{"compound": "CuPt₅Si", "space_group": "#123", "system": "lattice parameters set to Pt₅AgSi values", "method": "HSE06", "bulk modulus K [GPa]": 180}
{"compound": "Pt₃OsY₂Si₄", "space_group": "#115", "method": "HSE06", "bulk modulus K [GPa]": 182}
{"compound": "Ni₂Ir₂Ru₃", "space_group": "#166", "method": "PBEsol", "bulk modulus K [GPa]": 318}
{"compound": "VRe", "space_group": "Imma", "system": "on the lattice of VCr", "method": "r2SCAN", "bulk modulus K [GPa]": 491}
{"compound": "Ni₄Pd₃", "space_group": "#71", "method": "MACE-MPA-0 (machine-learned potential)", "bulk modulus K [GPa]": 178}
{"compound": "ordered In₀.₈₇₅Ga₀.₁₂₅Se₀.₆₂₅S₀.₃₇₅", "space_group": "#156", "method": "rVV10", "bulk modulus K [GPa]": 29}
{"compound": "BiPd₃", "space_group": "#139", "method": "PET-OMat-S (machine-learned potential)", "bulk modulus K [GPa]": 121}
{"compound": "MoHf₄Ge₃", "space_group": "#140", "method": "r2SCAN", "bulk modulus K [GPa]": 159}